DFT results

[transition-state theory on ωB97M-V//r²SCAN+rVV10] OH-terminated amorphous HfO₂ (6.7 OH nm⁻²), reaction [C3H7O]* + Hf(NMe2)4 → NMe2* + [C3H7O]Hf(NMe2)3 (Hf(NMe2)4 = tetrakis(dimethylamido)hafnium) at a full inhibitor layer of isopropanol (bound by iPrOH + OH* → C3H7O* + H2O; 5.0 per nm²), surface cell area 1.19 nm², p = 10 Pa (remark: not checked against measurements; from a constrained structure, not a true saddle; one patch of a glass that a learned potential made; the separated products may be too high; the top may be a constrained point on the way into the layer; with estimated vibrations): log10(r_net / s⁻¹) per site at 150 °C, competing reactions neglected = -28.7, log10(r_net / s⁻¹) per site at 250 °C, competing reactions neglected = -24.7, log10(r_net / s⁻¹) per site at 350 °C, competing reactions neglected = -22.0
[transition-state theory on optB88-vdW//r²SCAN+rVV10] bare W(110) surface, reaction Mo(cht)(CO)3 → C10H7MoO3* + H* (by C-H scission; Mo(cht)(CO)3 = tricarbonyl(cycloheptatriene)molybdenum) at a full inhibitor layer of butanal (bound by butanal → C4H7O* + ½ H2; 4.0 per nm²), surface cell area 1.48 nm², p = 10 Pa (remark: not checked against measurements; a product has no bond to the surface, and might desorb; with estimated vibrations): log10(r_net / s⁻¹) per site at 150 °C, competing reactions neglected = -25.9, log10(r_net / s⁻¹) per site at 250 °C, competing reactions neglected = -21.8, log10(r_net / s⁻¹) per site at 350 °C, competing reactions neglected = -19.1
[transition-state theory on r²SCAN+rVV10] SiOCH model surface of methylated a-SiO₂ (2.8 Si-CH₃/nm², 1.4 OH/nm²), reaction Si(NCO)4 → SiC4N4O4(CH3)* (in which the surface's Si-C bond parts, with what it took from the surface in brackets), surface cell area 1.45 nm², p = 10 Pa (remark: this method missed its lab check on sticking probabilities; one patch of a glass that a learned potential made; the slab may have a lower form; with estimated vibrations): log10(r_net / s⁻¹) per site at 150 °C, competing reactions neglected = -25.0, log10(r_net / s⁻¹) per site at 250 °C, competing reactions neglected = -20.7, log10(r_net / s⁻¹) per site at 350 °C, competing reactions neglected = -17.8, log10(r_net / s⁻¹) per site at 450 °C, competing reactions neglected = -15.7
[transition-state theory on r²SCAN+rVV10] bare Cu(111) surface, reaction [C2H3O2]* + Hf(OiPr)4 → OiPr* + [C2H3O2]Hf(OiPr)3* (Hf(OiPr)4 = tetraisopropoxohafnium) at a full inhibitor layer of acetic acid (bound by AcOH → C2H3O2* + ½ H2; 6.7 per nm²), surface cell area 1.48 nm², p = 10 Pa (remark: not checked against measurements; a lower path may exist; a product has no bond to the surface, and might desorb; with estimated vibrations): log10(r_net / s⁻¹) per site at 150 °C, competing reactions neglected = -25.4, log10(r_net / s⁻¹) per site at 250 °C, competing reactions neglected = -21.4, log10(r_net / s⁻¹) per site at 350 °C, competing reactions neglected = -18.6